Simulation summary

perovskite CaZrO3, (111) film at 0% biaxial strain, space group P21/c, pseudocubic axes a ≤ b ≤ c; r2SCAN+rVV10 (remark: this method missed its lab check; r2SCAN+rVV10 missed a lab check of how strain shifts anatase's soft mode); soft-mode frequency along a: 85 cm-1; soft-mode frequency along b: 178 cm-1; soft-mode frequency along c: 178 cm-1; soft-mode share of the ionic permittivity along a: 0.63; soft-mode share of the ionic permittivity along b: 0.14; soft-mode share of the ionic permittivity along c: 0.14